Calculated properties

We ran revTPSS on the (010) surface of Cd3Se2S (Cmc21) (11.0 Å film) and found that its ionisation energy is 5.80 eV. We ran PBEsol on a (110)-oriented surface of tetragonal gallium orthotantalate (I4_1/amd) (film thickness 6.8 Å) and found that its ionisation energy is 7.61 eV. When a 2D sheet of monoclinic PdPtSe2S2 (Pc) (thickness of 2 layers) is calculated with PBEsol, the ionisation energy is 5.06 eV. We ran LDA on a 2D sheet of beta-gallium monosulfide (P6_3/mmc) (1L) and found that its ionisation energy is 6.30 eV. Measurements on GaS (P63/mmc) find an ionisation energy of 6.5 eV.